Computed values

Within r²SCAN ΔSCF on r²SCAN+rVV10 geometries, a Cl atom (bonded to Ge; accepting an H bond from O; one of 3 alike) of intact adsorbed GeCl4 on non-crystalline HfO$_{2}$ carrying 6.7 OH per nm² of surface (coverage 0.84 per nm²) (remark: not checked against measurements; one small patch, and a learned potential made the glass; at best metastable, as a reacted form is lower) is found to have a Cl 2p3/2 binding energy shift relative to Cl bonded to Ge in gas-phase GeCl$_{4}$ of -3.50 eV, a ΔBE_initial(Cl 2p3/2) vs. Cl bonded to Ge in GeCl$_{4}$(g) of -2.23 eV and a final-state relaxation contribution to the Cl 2p3/2 chemical shift from chlorine bonded to germanium in the free GeCl$_{4}$ molecule of -1.27 eV.